Computed values

Ba-Au compound BaAu [Pnma, #62] / BEEF-vdW / formation enthalpy -0.8 eV atom⁻¹
Cd2NiC10N4O8H14Cl4 [P-1, #2] / BEEF-vdW / formation enthalpy -0.6 eV atom⁻¹
SnPt2MoTe8 (tin platinum molybdenum telluride) [P2/m, #10] / r2SCAN (remark: doubtful: it includes the strain energy of another functional's geometry) / formation enthalpy -0.2 eV atom⁻¹
Ti-Ni-Au compound TiNi2Au [P4/mmm, #123] / mBEEF / formation enthalpy -0.3 eV atom⁻¹
Mo-Ni-Ga compound Mo6NiGa [Pm-3, #200] / r2SCAN / formation enthalpy 0.0 eV atom⁻¹
Mn-Co-Sn compound MnCoSn [Cmcm, #63] / PET-OMat-S (machine-learned potential) / formation enthalpy 0.0 eV atom⁻¹
PdPbBN [P4/nmm, #129] / PET-OMat-S (machine-learned potential) / formation enthalpy -0.1 eV atom⁻¹
La-Pd-Al compound LaPdAl [P-6m2, #187] / RPA@r2SCAN / formation enthalpy -0.7 eV atom⁻¹